With HSE06 ΔSCF on r2SCAN geometries, we obtain for a Zn atom (with a share of the trapped electrons; neighbours O at 1.91, 2.03 and 2.17 Å; nearest metal Zn at 2.55 Å; 1.9 Å from the defect) at an O vacancy holding one H (charge -1; as H on metal; the missing O was bonded to 1 In and 3 Zn; nearest metals Zn at 1.9 Å, Zn at 2.1 Å, Zn at 2.1 Å, In at 2.2 Å and Zn at 3.1 Å) in amorphous indium-zinc oxide (1:3 In:Zn) (remark: not checked against measurements; a learned potential made the glass; it may ionize in a larger cell; metals trap two of the electrons, and in HSE06 such forms are almost never as stable as charge +1; without the cell's charged background, about 0.2 eV higher per unit of positive charge) a Zn 2p core-level binding energy shift relative to the Zn average in the defect-free film of -0.08 eV. Calculations on a Zn atom (neighbours O at 1.99, 1.99, 2.01, 2.02 and 2.32 Å; nearest metal Zn at 3.02 Å; 2.21 Å from the defect) at interstitial H (charge +1; as a hydroxyl; nearest metals Zn at 2.2 Å, Ga at 2.5 Å, Zn at 2.5 Å, Zn at 2.9 Å and Ga at 3.0 Å) in amorphous Ga-Zn oxide (Ga:Zn = 1:2) with r2SCAN ΔSCF (remark: not checked against measurements; a learned potential made the glass; without the cell's charged background, about 0.2 eV higher per unit of positive charge) yield a Zn 2p core-level binding energy shift relative to the Zn average in the defect-free film of 0.10 eV. With LAK ΔSCF on r2SCAN geometries, we obtain for a Zn atom (neighbours O at 1.93, 1.94, 1.96 and 1.98 Å; nearest metal Zn at 2.81 Å) in non-crystalline In–Ga–Zn oxide with [In]:[Ga]:[Zn] = 5:1:6 (quenched sample no. 7, free of defects) (remark: not checked against measurements; a learned potential made the glass) a Zn 2p core-level binding energy shift relative to the Zn average in the defect-free film of -0.11 eV. Calculations on a Zn atom (with a share of the trapped electrons; neighbours O at 1.98, 2.01 and 2.04 Å; nearest metal In at 2.56 Å; 1.89 Å from the defect) at an O vacancy holding one H (charge -1; as H on metal; the missing O was bonded to 2 In and 2 Zn; nearest metals Zn at 1.9 Å, In at 1.9 Å, Zn at 2.4 Å, In at 2.6 Å and Zn at 3.0 Å) in amorphous In-Zn oxide (In:Zn = 1:2) with r2SCAN ΔSCF (remark: not checked against measurements; a learned potential made the glass; it may ionize in a larger cell; metals trap two of the electrons, and in HSE06 such forms are almost never as stable as charge +1; without the cell's charged background, about 0.2 eV higher per unit of positive charge) yield a Zn 2p core-level binding energy shift relative to the Zn average in the defect-free film of -0.16 eV.